Compound, Symmetry, Case, Functional, Strain-induced change in total energy [meV per atom], avg. in-plane stress (+ = tension) [GPa]
HfZr2TiO8, "Cmmm, No. 65", "-3% biaxial strain in the (001) plane, other dimensions held", PET-MAD-S 1.6 (machine-learned potential), 33.88, -16.06